DFT results

diamond cubic silicon [No. 227], gold-sulfur pair (Au(Si)–S(Si)), charge 0, spin 1/2, about Cs symmetry, nucleus: Au with 3 Si at 2.35 to 2.38 Å and 1 S at 2.77 Å, part of the defect and with the most spin; HSE06 (remark: transition-metal guests' couplings missed their lab check; the orbital term is left out, and may be large); smallest-magnitude principal value of the ¹⁹⁷Au hyperfine tensor: -3.65 MHz; intermediate-magnitude principal value of the ¹⁹⁷Au hyperfine tensor: -60.5 MHz; largest-magnitude principal value of the ¹⁹⁷Au hyperfine tensor: -70.9 MHz; core-polarisation part of the ¹⁹⁷Au Fermi-contact coupling: -6.42 MHz